Calculated properties

We ran HSE06 on Sn3Pd7 (space group C2/m) (under biaxial strain of +1% in the (001) plane) and found that its calculated electronic band gap is 0.00 eV. We ran PBEsol on Zn3HgMg3S7 (space group R3m) and found that its calculated lowest direct bandgap is 1.172 eV. When Al6GaBN8 (space group P3m1) (lattice fixed to that of InAl6BN8) is calculated with PBEsol, the conduction-band effective mass is 0.30 m_0. We ran rSCAN on rock-salt AlN (uniaxially strained by -3% along [110], zero transverse strain) and found that its conduction-band effective mass is 0.37 m_0.